Computed values

Within HISS, interstitial Ga near the interface of amorphous Al2O3 on amorphous InGa3Zn2O8 (1.3 Å into the amorphous InGa3Zn2O8 from interface 1, bonded to 4 O at charge +3, bonded to 1 Ga + 3 O at charge +1) (remark: one site in one model; one charge is only metastable; includes a wider rearrangement of the stack; the defect moves or rebonds away from this site; not converged with the cell's size; an unsure charge correction; the same calculation in HSE06 missed its lab check) is found to have a (+3/+2) charge transition level above the VBM of amorphous InGa₃Zn₂O₈ of 5.22 eV and a (+3/+1) charge transition level above the VBM of amorphous InGa₃Zn₂O₈ of 4.02 eV.
Within HSE06 hybrid DFT, In replacing Hf near the interface of an amorphous HfO₂ layer on amorphous InGa₃Zn₂O₈ (d = 0.6 Å from interface 2 into a-HfO₂, local coordination 6 × O) (remark: one site in one model; a metastable level; this method missed its lab check) is found to have a (0/-1) charge transition level above the VBM of amorphous InGa₃Zn₂O₈ of 0.95 eV, an E_C − E_t (0/-1, a-InGa₃Zn₂O₈) of 1.91 eV, a (0/-1) charge transition level above the VBM of amorphous HfO₂ of 0.88 eV and an E_C − E_t (0/-1, a-HfO₂) of 4.67 eV.